Computed values

1. amorphous SiO<sub>2</sub> surface with 4.1 OH groups per nm², band of the symmetric Si-C stretch of CH3 bonded to Si (mixed with the motion of the slab's own bonds; one mode per cell) at the reacting site after the step O-H* + SiMe3(OEt) → O-SiMe3* + EtOH, 1.5 nm² supercell: PBEsol (remark: one small patch, and a learned potential made the glass; the product may have lower forms) average bond length for the stretching mode 1.861 angstrom
2. (110)-oriented silicon with hydrogen surface termination outside the reaction site, band of the antisymmetric C-H stretch of CH3 bonded to Si (2 modes per cell) at the reacting site before the step SiH2CH3* → SiH* + CH4(g) (at two bonded surface atoms (Si-SiH2CH3 and Si-H)), 1.3 nm² supercell: rev-vdW-DF2 average bond length for the stretching mode 1.102 angstrom